Simulation summary

When FeBSe3 (C2/m, monoclinic) is calculated with r2SCAN+rVV10, the E_compound − E_competing phases is 62 meV per atom.
When BaLa2Ga2As4 (P21/c) is calculated with r²SCAN, the E_compound − E_competing phases is 51 meV per atom and the atomization energy per atom is 4.22 eV atom⁻¹.
We ran r²SCAN on La2Fe3Sn5 (P-1, triclinic) and found that its E_compound − E_competing phases is 33 meV per atom and its DOS at EF is 0.54 per eV per atom.
When Ti2O3 (Cc, monoclinic) is calculated with r2SCAN+U, the E_compound − E_competing phases is 65 meV per atom.
When Zr6Si (Fmmm, orthorhombic) is calculated with r²SCAN, the E_compound − E_competing phases is 34 meV per atom and the atomization energy per atom is 5.86 eV atom⁻¹.
We ran r²SCAN on Sb2O3 (Fd-3m) and found that its E_compound − E_competing phases is -57 meV per atom.
We ran r²SCAN on Li6Ni2CuN3 (R-3, rhombohedral) and found that its E_compound − E_competing phases is 11 meV per atom and its DOS at EF is 0.03 per eV per atom.
When MgSnN2 (R-3m, rhombohedral) is calculated with r²SCAN, the E_compound − E_competing phases is 65 meV per atom.
When Ta2Ni8Cu2Zn5Al3 (R3m, rhombohedral) is calculated with r²SCAN, the E_compound − E_competing phases is 28 meV per atom and the DOS at EF is 0.43 per eV per atom.
We ran r²SCAN on GaMo3N5 (Cm, monoclinic) and found that its E_compound − E_competing phases is 81 meV per atom and its DOS at EF is 0.09 per eV per atom.
We ran r²SCAN on BiNbO4 (P21, monoclinic) and found that its E_compound − E_competing phases is 137 meV per atom.
We ran r²SCAN on Ti2TcO6 (P2/m, monoclinic) and found that its E_compound − E_competing phases is 15 meV per atom.
When Ba3IrO6 (R-3, rhombohedral) is calculated with r²SCAN, the E_compound − E_competing phases is 23 meV per atom.
We ran r²SCAN on Cu2RhTiO6 (P-1, triclinic) and found that its E_compound − E_competing phases is 51 meV per atom and its DOS at EF is 0.16 per eV per atom.
We ran r2SCAN+rVV10 on AcAs (Fm-3m) and found that its E_compound − E_competing phases is -429 meV per atom.
When Ti3NbP5 (P3m1) is calculated with r2SCAN+rVV10, the E_compound − E_competing phases is 39 meV per atom, the atomization energy per atom is 5.48 eV atom⁻¹ and the DOS at EF is 0.33 per eV per atom.
We ran r2SCAN+rVV10 on NbCo2CdP3 (Pm, monoclinic) and found that its E_compound − E_competing phases is 56 meV per atom and its DOS at EF is 0.31 per eV per atom.
We ran r2SCAN+U on ZnInMoO4 (Imma, orthorhombic) and found that its E_compound − E_competing phases is 26 meV per atom.
When Co3O2F4 (P42/mnm) is calculated with r²SCAN, the E_compound − E_competing phases is 34 meV per atom.
When Mg12Bi7Sb (R-3) is calculated with r²SCAN, the E_compound − E_competing phases is 41 meV per atom.
We ran r²SCAN on BaGe2O4 (P21/c, monoclinic) and found that its E_compound − E_competing phases is 62 meV per atom and its atomization energy per atom is 5.15 eV atom⁻¹.
When La2AlCr2N5 (Cmcm, orthorhombic) is calculated with r²SCAN, the E_compound − E_competing phases is 169 meV per atom.
When Mo3PN4 (R3m, rhombohedral) is calculated with r2SCAN+rVV10, the E_compound − E_competing phases is -1 meV per atom, the atomization energy per atom is 5.73 eV atom⁻¹ and the DOS at EF is 0.17 per eV per atom.
We ran r²SCAN on SrSn2Sb2As4 (P-3m1) and found that its E_compound − E_competing phases is 27 meV per atom and its DOS at EF is 0.05 per eV per atom.